DFT-r2SCAN gives amorphous germanium-silicon-selenium (30 at.% Ge, 30 at.% Si and 40 at.% Se) (remark: a learned potential made the glass) a static dielectric constant of 12.375.
DFT-r2SCAN predicts that a-Te₀.₄₆Ge₀.₄Sb₀.₁₄ (remark: a learned potential made the glass) has a static dielectric constant of 33.976.
DFT-r2SCAN gives amorphous In64Zn21Sn15 oxide (remark: a learned potential made the glass) a static dielectric constant of 15.627.
DFT-r2SCAN predicts that amorphous Sn73W16In11 oxide (remark: a learned potential made the glass) has a static dielectric constant of 15.045.